Within r²SCAN+rVV10, w-ZnO:Mg with Mg at 50% of cation sites, filling adjacent (0001) cation layers successively (Zn24Mg24O48 cell at its equilibrium lattice parameters) is found to have an effective coordination number of Mg of 4.0, a mean bond length of Mg of 1.964 Å, an effective coordination number of Zn of 4.0, a mean bond length of Zn of 1.973 Å, an effective coordination number of O of 4.0 and a mean bond length of O of 1.969 Å.
Within r²SCAN+rVV10, MgO in the rock-salt structure with Ba occupying 2 of the 16 Mg sites in the cell (one quasi-random cell, stress-free, space group Fmm2) (remark: not checked against measurements; the rock-salt cell is partly reconstructed) is found to have an effective coordination number of Mg of 4.9, a largest displacement of Mg from its ideal site of 0.56 Å and a largest displacement of O from its ideal site of 0.59 Å.
Within r²SCAN+rVV10, Mg and Si co-doped wurtzite Al0.67Sc0.33N (8.33% and 8.33% of cation sites, respectively) (fully relaxed, single Al24Sc16Si4Mg4N48 SQS) is found to have an effective coordination number of Mg of 4.0, a mean bond length of Mg of 2.062 Å, an effective coordination number of N of 3.6 and a mean bond length of N of 1.934 Å.
Mg-doped, O-deficient tetragonal Hf0.5Zr0.5O2 (P42/nmc) with Mg on 3.12% of cation sites and compensating vacancies on 1.56% of O sites (εxx = εyy = +2% referred to the polar phase's (111) plane, this phase's own lowest-energy orientation, one SQS realization, Zr16Hf15MgO63) was studied in r²SCAN+rVV10 (remark: the tetragonal cell is distorted, and is tetragonal only on average), where its effective coordination number of Mg equals 5.0, its mean bond length of Mg equals 2.073 Å, its effective coordination number of Hf equals 6.5, its mean bond length of Hf equals 2.131 Å, its effective coordination number of Zr equals 6.4 and its mean bond length of Zr equals 2.143 Å.
Within r²SCAN+rVV10, MgO in the rock-salt structure with Be occupying 4 of the 16 Mg sites in the cell (one SQS realization, zero-stress geometry, s.g. P1) (remark: not checked against measurements) is found to have an effective coordination number of Mg of 5.8, a largest displacement of Mg from its ideal site of 0.25 Å and a largest displacement of O from its ideal site of 0.30 Å.
a rutile TiO2 supercell (16 formula units) containing 1 oxygen vacancy and 1 Mg substituting for Ti (lowest-energy configuration found, relaxed to zero stress, space group Cm) was studied in r²SCAN+rVV10 (remark: not checked against measurements), where its effective coordination number of Mg equals 5, its largest displacement of Mg from its ideal site equals 0.26 Å and its largest displacement of O from its ideal site equals 0.24 Å.
Within r²SCAN+rVV10, ZrO2:Mg (Pca2₁, 3.12% cation-site substitution, 1.56% of O sites vacant for charge balance) ((111) film, in-plane biaxial strain 0%, a single quasi-random Zr31MgO63 configuration) is found to have an effective coordination number of Mg of 5.5, a mean bond length of Mg of 2.106 Å, an effective coordination number of Zr of 6.7, a mean bond length of Zr of 2.143 Å, an effective coordination number of O of 3.4 and a mean bond length of O of 2.142 Å.
Within r²SCAN+rVV10, Mg-doped, O-deficient tetragonal HfO2 (P42/nmc) with Mg on 3.12% of cation sites and compensating vacancies on 1.56% of O sites (εxx = εyy = -2% referred to the polar phase's (001) plane, this phase's own lowest-energy orientation, one SQS realization, Hf31MgO63) is found to have an effective coordination number of Mg of 5.0, a mean bond length of Mg of 2.070 Å, an effective coordination number of Hf of 6.5, a mean bond length of Hf of 2.123 Å, an effective coordination number of O of 3.3 and a mean bond length of O of 2.122 Å.
Mg-doped monoclinic Hf0.5Zr0.5O2 (P21/c) with Mg on 6.25% of cation sites and charge-compensating vacancies on 3.12% of O sites (εxx = εyy = +2% referred to the polar phase's (001) plane, this phase's own lowest-energy orientation, one SQS realization, Hf15Zr15Mg2O62) was studied in r²SCAN+rVV10, where its effective coordination number of Mg equals 5.7, its mean bond length of Mg equals 2.109 Å, its effective coordination number of Hf equals 6.6, its mean bond length of Hf equals 2.121 Å, its effective coordination number of Zr equals 6.5 and its mean bond length of Zr equals 2.133 Å.
Within r²SCAN+rVV10, zinc blende ZnO doped with 75% Mg on the cation sites (fully relaxed, single Mg36Zn12O48 SQS) is found to have an effective coordination number of Mg of 4.0, a mean bond length of Mg of 1.967 Å, an effective coordination number of Zn of 4.0, a mean bond length of Zn of 1.978 Å, an effective coordination number of O of 4.0 and a mean bond length of O of 1.969 Å.
the monoclinic P21/c phase of Hf0.5Zr0.5O2 with 3.12 cat.% Mg, a compensating O-vacancy site fraction of 1.56% and an uncompensated one of 3.12% (fully relaxed, single Zr16Hf15MgO61 SQS) was studied in r²SCAN+rVV10, where its effective coordination number of Mg equals 5.8, its mean bond length of Mg equals 2.128 Å, its effective coordination number of Hf equals 6.5, its mean bond length of Hf equals 2.119 Å, its effective coordination number of Zr equals 6.4 and its mean bond length of Zr equals 2.137 Å.
polar orthorhombic (Pca21) ZrO2 with Mg on 6.25% of the cation sites and compensating vacancies on 3.12% of the O sites ((001) film at +2% biaxial strain, one quasi-random Zr30Mg2O62 cell) was studied in r²SCAN+rVV10, where its effective coordination number of Mg equals 5.3, its mean bond length of Mg equals 2.104 Å, its effective coordination number of Zr equals 6.4, its mean bond length of Zr equals 2.147 Å, its effective coordination number of O equals 3.3 and its mean bond length of O equals 2.146 Å.
wurtzite Al0.75Sc0.25N with Mg on 8.33% of the cation sites and Ti on 8.33% of the cation sites (stress-free, one quasi-random Al28Sc12Ti4Mg4N48 cell) was studied in r²SCAN+rVV10, where its effective coordination number of Mg equals 3.9, its mean bond length of Mg equals 2.069 Å, its effective coordination number of N equals 3.8 and its mean bond length of N equals 1.943 Å.
Within r²SCAN+rVV10, anatase TiO2 with magnesium replacing 1 of the titanium atoms and 1 magnesium interstitial in every 8 formula units (most favorable arrangement found, P1 symmetry, no external stress) (remark: not checked against measurements) is found to have an effective coordination number of Mg of 5.4 and a largest displacement of O from its ideal site of 0.16 Å.
MgO in the rock-salt structure with Be occupying 2 of the 16 Mg sites in the cell ((001) thin film clamped to the NbN substrate lattice, modeled by one SQS in space group P1) was studied in r²SCAN+rVV10 (remark: not checked against measurements), where its effective coordination number of Mg equals 5.4, its largest displacement of Mg from its ideal site equals 0.23 Å and its largest displacement of O from its ideal site equals 0.31 Å.
Within r²SCAN+rVV10, (Mg, W) co-doped monoclinic ZrO2 (P21/c) with 3.12% Mg and 3.12% W on the cation sites (fully relaxed, single Zr30MgWO64 SQS) is found to have an effective coordination number of Mg of 6.1, a mean bond length of Mg of 2.143 Å, an effective coordination number of Zr of 6.7, a mean bond length of Zr of 2.139 Å, an effective coordination number of W of 6.3 and a mean bond length of W of 1.971 Å.
Within r²SCAN+rVV10, rutile-type TiO2 with 2 Mg and 4 Ta substituted on the Ti sublattice per 12-formula-unit cell (lowest arrangement found, stress-free, space group Cmmm) (remark: not checked against measurements) is found to have an effective coordination number of Mg of 6, a largest displacement of Mg from its ideal site of 0.00 Å, a mean bond length of Ta of 1.974 Å, a shortest bond of Ta of 1.907 Å, an effective coordination number of Ta of 5.8 and a largest displacement of Ta from its ideal site of 0.07 Å.
Within r²SCAN+rVV10, ZrO2:Mg (Pca2₁, 6.25% cation-site substitution, 3.12% of O sites vacant for charge balance) (fully relaxed, single Zr30Mg2O62 SQS) is found to have an effective coordination number of Mg of 5.4, a mean bond length of Mg of 2.093 Å, an effective coordination number of Zr of 6.5, a mean bond length of Zr of 2.138 Å, an effective coordination number of O of 3.4 and a mean bond length of O of 2.136 Å.
Within r²SCAN+rVV10, MgO in the rock-salt structure with Be occupying 2 of the 16 Mg sites in the cell (single SQS, (111) film under -2% biaxial strain, space group P1) (remark: not checked against measurements) is found to have an effective coordination number of Mg of 5.9, a largest displacement of Mg from its ideal site of 0.10 Å and a largest displacement of O from its ideal site of 0.18 Å.
Mg and Si co-doped wurtzite Al0.75Sc0.25N (8.33% and 8.33% of cation sites, respectively) (fully relaxed, single Al28Sc12Si4Mg4N48 SQS) was studied in r²SCAN+rVV10, where its effective coordination number of Mg equals 4.0, its mean bond length of Mg equals 2.058 Å, its effective coordination number of N equals 3.6 and its mean bond length of N equals 1.917 Å.
non-polar orthorhombic (Pbcn) HfO2 with Mg on 6.25% of the cation sites and compensating vacancies on 3.12% of the O sites (stress-free, one quasi-random Hf30Mg2O62 cell) was studied in r²SCAN+rVV10, where its effective coordination number of Mg equals 4.9, its mean bond length of Mg equals 2.036 Å, its effective coordination number of Hf equals 5.7, its mean bond length of Hf equals 2.076 Å, its effective coordination number of O equals 2.9 and its mean bond length of O equals 2.076 Å.
magnesium-doped wurtzite ZnO (66.7% of cation sites) ((0001) film, in-plane biaxial strain 0%, a single quasi-random Mg32Zn16O48 configuration) was studied in r²SCAN+rVV10, where its effective coordination number of Mg equals 4.0, its mean bond length of Mg equals 1.965 Å, its effective coordination number of Zn equals 4.0, its mean bond length of Zn equals 1.976 Å, its effective coordination number of O equals 4.0 and its mean bond length of O equals 1.969 Å.
Within r²SCAN+rVV10, Mg and Zr co-doped wurtzite Al0.75Sc0.25N (4.17% and 4.17% of cation sites, respectively) (fully relaxed, single Al32Sc12Zr2Mg2N48 SQS) is found to have an effective coordination number of Mg of 4.0, a mean bond length of Mg of 2.065 Å, an effective coordination number of N of 3.8 and a mean bond length of N of 1.944 Å.
monoclinic (P21/c) HfO2 with Mg on 6.25% of the cation sites and compensating vacancies on 3.12% of the O sites (clamped to the polar phase's (111) plane at 0% biaxial strain, in its own lowest orientation, one quasi-random Hf30Mg2O62 cell) was studied in r²SCAN+rVV10 (remark: the monoclinic phase is strongly distorted), where its effective coordination number of Mg equals 5.2, its mean bond length of Mg equals 2.099 Å, its effective coordination number of Hf equals 6.2, its mean bond length of Hf equals 2.112 Å, its effective coordination number of O equals 3.2 and its mean bond length of O equals 2.114 Å.
rutile-phase TiO2 containing 1 Mg in place of Ti and 2 F in place of O per 16 formula units (lowest in energy of the arrangements tried, relaxed to σij = 0, C2/m space group) was studied in r²SCAN+rVV10 (remark: not checked against measurements), where its effective coordination number of Mg equals 6, its largest displacement of Mg from its ideal site equals 0.00 Å, its largest displacement of O from its ideal site equals 0.06 Å and its largest displacement of F from its ideal site equals 0.06 Å.
layered hexagonal (held flat) ZnO with Mg on 66.7% of the cation sites (stress-free, one quasi-random Mg32Zn16O48 cell) was studied in r²SCAN+rVV10, where its effective coordination number of Mg equals 4.9, its mean bond length of Mg equals 2.033 Å, its effective coordination number of Zn equals 4.8, its mean bond length of Zn equals 2.046 Å, its effective coordination number of O equals 4.9 and its mean bond length of O equals 2.037 Å.
a rutile TiO2 supercell (12 formula units) containing 1 oxygen vacancy and 1 Mg substituting for Ti (min-energy config. found, stress = 0, SG Pm) was studied in r²SCAN+rVV10 (remark: not checked against measurements), where its effective coordination number of Mg equals 5, its largest displacement of Mg from its ideal site equals 0.12 Å and its largest displacement of O from its ideal site equals 0.17 Å.